- W<sub>4</sub>Fe (I4/m): PBEsol+DMFT largest long-lived d-shell local moment in the paramagnetic state 1.674 Bohr magnetons, maximum instantaneous local moment of a d shell 2.249 Bohr magnetons
- NiAl<sub>2</sub>Cu<sub>3</sub> (Pmmm): PBEsol lowest ω<sub>opt</sub>(Γ) (< 0 if imaginary) 134.8 cm-1
- Ba<sub>2</sub>P<sub>2</sub>O<sub>5</sub> (P4/mmm): PBEsol lowest ω<sub>opt</sub>(Γ) (< 0 if imaginary) -650.5 cm-1
- BiSb<sub>5</sub>Te<sub>9</sub> (P3m1): r²SCAN+D3(BJ) CBM effective mass 0.12 mₑ